DFT results

PET-OMAD-S (machine-learned potential) predicts that 2H-CuInO2 in P63/mmc (at 8 GPa) has a relative enthalpy ΔH vs. the P4mm polymorph of -304.9 meV/atom. PBEsol predicts that CoO₃Sc perovskite (3 GPa) has a relative enthalpy ΔH vs. the P4mm polymorph of -444.5 meV/atom. SevenNet-0+D3(BJ) (machine-learned potential) predicts that BiNaO₆Ti₂ in #35 (4 GPa) has a relative enthalpy ΔH vs. the P4mm polymorph of 0.000 meV/atom.